{"compound": "arsenic selenide (As2Se3)", "space_group": "C2/m", "system": "vanadium on the As site, 4i Wyckoff site, 6 Se neighbours, mean distance 2.68 Å", "method": "DD-RSH-CAM", "remark": "this method missed its lab check on levels", "emission linewidth at 300 K for hole capture by the -1 charge state [eV]": 0.25}